Computed values

r2SCAN with spin–orbit coupling predicts that YMo2Fe2 in I4/mmm has an orbital moments (spins along a, Fe) of 0.026 μB.

r2SCAN with spin–orbit coupling predicts that IrS2 in Pnma (remark: The undoped crystal's own electrons and holes change the coefficient by 10 μV/K or more up to 10¹⁸ per cm³ at 600 K and up to 10²⁰ at 900 K, and the second set's often at heavier doping and lower temperature too. Those values hang on the gap, and on giving electrons and holes the same relaxation time. r2SCAN usually makes a gap too narrow. HSE06 gives these bands a gap of 1.11 eV) has a undoped Seebeck coefficient (300 K) of 147 μV/K.

r2SCAN+rVV10 with HSE06 band edges predicts that an arsenic self-interstitial in leiteite ZnAs2O4 (Δμ at the growth limit of lowest defect ΔHf) has a formation energy with Fermi level at valence band top (charge +2) of 0.07 eV.

r2SCAN predicts that D019 TiCo3 has a spin wave stiffness of 739 meV Å² and an exchange stiffness of 20 pJ/m.

HSE06 gives a tellurium substitutional on aluminum in a-AlN (atomic ratio Al:N = 50:50) (site-averaged) (remark: this method failed its lab check in oxides; a learned potential made the glass) a transition level above valence band (+3/+1) of 0.34 eV.

r2SCAN with HSE06 band edges predicts that a niobium substitutional on titanium in Ba2TiSnO6 in Fm-3m (Δμ at the growth limit of lowest defect ΔHf) (remark: further charges may be stable) has a formation energy with Fermi level in mid gap of -0.75 eV.

r2SCAN+rVV10 gives the 197Au Mössbauer parameters of CuAuTe2 in I-42d a quadrupole splitting (Au) of 0.50 mm/s, a field gradient Vzz (Au) of 4.74 ×10²¹ V/m² and a field gradient's asymmetry (Au) of 0.00.

r2SCAN predicts that Yb3Ga5O12 garnet (calculated at 600 K) has a median free path (heat carriers) of 86 nm, a median speed (heat carriers) of 3.2 km/s and a median lifetime (heat carriers) of 17 ps.

r2SCAN gives Y2Au in Cmc21 a field gradient Vzz (Au) of 19.7 ×10²¹ V/m², a field gradient's asymmetry (Au) of 0.68, a quadrupole coupling size (Au) of 260 MHz and a highest NQR line (Au) of 140 MHz.

r2SCAN predicts that Ni2Pt in C2/m has a field gradient Vzz (Pt) of -6.07 ×10²¹ V/m² and a field gradient's asymmetry (Pt) of 0.78.

HSE06 with spin–orbit coupling gives ordered CaTe0.8S0.2 in Immm a undoped Seebeck coefficient with scattering by density of states (900 K) of 236 μV/K.

r2SCAN+rVV10 shifted to the HSE06 gap predicts that ordered AgGe0.5Si0.5Te2 in Fmm2 has a direct absorption at 589 nm of 27 per μm.

r2SCAN+rVV10 predicts that a Pd (001) coating on α-silicon nitride-type Si3N4 (10−10) (remark: this method failed its lab check) has a work of separation of 2.34 J/m², a work of adhesion (at most twice the metal's surface energy) of 2.34 J/m² and a contact angle of 83 degrees.

DD-RSH-CAM gives a chromium substitutional on indium in ordered AgInSe1.5S0.5 in C2 a transition level above valence band (0/-1) of 0.93 eV and a transition level below conduction band (0/-1) of 0.62 eV.

r2SCAN with spin–orbit coupling gives CrRh2Ir5 in I4/mmm an orbital moments (spins along c, Rh) of 0.010 μB and an orbital moments (spins along a, Rh) of 0.008 μB.

r2SCAN with spin–orbit coupling gives electrons in tetragonal K2SnCl6 in P4/mnc a Seebeck coefficient at 300 K (doping 1e+21 per cm³) of -21 μV/K.